DFT results

formula	space group	system	method	remark	result	measured
KFrF2	R-3m	-	r²SCAN	-	lowest q = 0 optical phonon frequency ν_opt (minus sign if imaginary) 66.18 cm⁻¹; average ε∞ 2.267; static refractive index n(0) averaged over directions 1.506; birefringence Δn (ne − no) -0.032	-
wurtzite AlSb	P63mc	-1.5% biaxial strain in the (0001) plane	r²SCAN	-	lowest q = 0 optical phonon frequency ν_opt (minus sign if imaginary) 50.55 cm⁻¹; average lattice thermal conductivity at 300 K 48.73 W m-1 K-1; κL perpendicular to c at 300 K 48.68 W m-1 K-1; lattice contribution to the c-axis thermal conductivity at 300 K 48.83 W m-1 K-1; average lattice thermal conductivity of the isotopically pure crystal at 300 K 50.31 W m-1 K-1	AlSb (F-43m): thermal conductivity = 60 W/(m K) (298 K, undoped); unstrained AlSb (zincblende, F-43m): thermal conductivity = 0.56 W/(cm K) (polycrystal, 300 K, large grain)
Al2Ca3As4	C2/c	-	PBEsol	-	lowest q = 0 optical phonon frequency ν_opt (minus sign if imaginary) 74.90 cm⁻¹	-
Al2GaIn3N6	P3m1	-	PBEsol	-	lowest q = 0 optical phonon frequency ν_opt (minus sign if imaginary) 53.40 cm⁻¹; average lattice thermal conductivity at 300 K 53.66 W m-1 K-1; κL perpendicular to c at 300 K 67.19 W m-1 K-1; average lattice thermal conductivity of the isotopically pure crystal at 300 K 54.37 W m-1 K-1	-
HgCuZr2	P4/mmm	-	r²SCAN	-	lowest q = 0 optical phonon frequency ν_opt (minus sign if imaginary) 77.20 cm⁻¹	-
SnAuBa	P6_3/mmc	-	WC	doubtful: it relaxed to a cell whose proportions differ from the given one's by over 8%	lowest q = 0 optical phonon frequency ν_opt (minus sign if imaginary) 37.46 cm⁻¹	-
ZnPd5As	P4/mmm	-	PET-OMat-S (machine-learned potential)	-	lowest q = 0 optical phonon frequency ν_opt (minus sign if imaginary) 81.27 cm⁻¹	-
Ba3LaO4	C2/m	-1.5% biaxial strain in the (001) plane	r²SCAN	-	lowest q = 0 optical phonon frequency ν_opt (minus sign if imaginary) 78.71 cm⁻¹	-
Cu2Pt2La	P4/mmm	-	PBEsol	-	lowest q = 0 optical phonon frequency ν_opt (minus sign if imaginary) 47.90 cm⁻¹	-
ZnCa3	Pm-3m	on the lattice of Ca3Mg	HSE06	doubtful	lowest q = 0 optical phonon frequency ν_opt (minus sign if imaginary) 27.82 cm⁻¹	-
Mn2P	I4/mcm	-	BLYP	-	lowest q = 0 optical phonon frequency ν_opt (minus sign if imaginary) 170.1 cm⁻¹	-
CoTa4Si	I422	-	PBEsol	-	lowest q = 0 optical phonon frequency ν_opt (minus sign if imaginary) 90.53 cm⁻¹	-
MgZnSe2	Pmma	-	PBEsol	-	lowest q = 0 optical phonon frequency ν_opt (minus sign if imaginary) 31.13 cm⁻¹; average ε∞ 7.104; average lattice thermal conductivity at 300 K 3.323 W m-1 K-1; average lattice thermal conductivity of the isotopically pure crystal at 300 K 3.396 W m-1 K-1; static refractive index n(0) averaged over directions 2.665	-
Mg4SeTe3	R3m	-	PBEsol	-	lowest q = 0 optical phonon frequency ν_opt (minus sign if imaginary) 29.05 cm⁻¹; average ε∞ 5.464; static refractive index n(0) averaged over directions 2.337; birefringence Δn (ne − no) 0.001	-
Hf3S4Te2	C2/m	+2% biaxial strain in the (100) plane	rVV10	-	lowest q = 0 optical phonon frequency ν_opt (minus sign if imaginary) 45.41 cm⁻¹	-
Hg3ZnS4	R3m	-	SevenNet-0 (machine-learned potential)	-	lowest q = 0 optical phonon frequency ν_opt (minus sign if imaginary) 20.45 cm⁻¹	-
AgAuCuSbSe4	P222	on the lattice of AgAuCuSbTe4	PBEsol	-	lowest q = 0 optical phonon frequency ν_opt (minus sign if imaginary) -26.14 cm⁻¹	-
TaNb2Mn3	P4/mmm	-	r²SCAN	-	lowest q = 0 optical phonon frequency ν_opt (minus sign if imaginary) 93.25 cm⁻¹	-
Al5In2Sb7	R3m	-	r²SCAN	-	lowest q = 0 optical phonon frequency ν_opt (minus sign if imaginary) 25.18 cm⁻¹; average lattice thermal conductivity at 300 K 17.52 W m-1 K-1; κL perpendicular to c at 300 K 20.80 W m-1 K-1; lattice contribution to the c-axis thermal conductivity at 300 K 10.94 W m-1 K-1; average lattice thermal conductivity of the isotopically pure crystal at 300 K 17.86 W m-1 K-1	-
IrMoTa2	P4/mmm	-	PET-OMat-S (machine-learned potential)	-	lowest q = 0 optical phonon frequency ν_opt (minus sign if imaginary) 96.88 cm⁻¹	-
Cd4S3Te	Cm	-1.5% uniaxial strain along [100]	Stillinger-Weber (force field)	-	lowest q = 0 optical phonon frequency ν_opt (minus sign if imaginary) 75.06 cm⁻¹	-
2-MnP4	-	+2% biaxial strain in the (010) plane, other dimensions held	MACE-MPA-0+D3(BJ) (machine-learned potential)	-	lowest q = 0 optical phonon frequency ν_opt (minus sign if imaginary) 102.3 cm⁻¹	-
Lu2S2BrI	Pmm2	-	rVV10	-	lowest q = 0 optical phonon frequency ν_opt (minus sign if imaginary) 43.89 cm⁻¹	-
AgPt8	I4/mmm	-	EAM (force field)	-	lowest q = 0 optical phonon frequency ν_opt (minus sign if imaginary) 81.62 cm⁻¹	-